crystal  space group  theory  result
strontium mercury platinum oxide Sr<sub>3</sub>HgPtO<sub>6</sub>  R-3c  DFT-r2SCAN  V/N 14.5 Å^3/atom
PrIr3B2  P6/mmm  DFT-r2SCAN  formation energy from the elements -0.68 eV atom⁻¹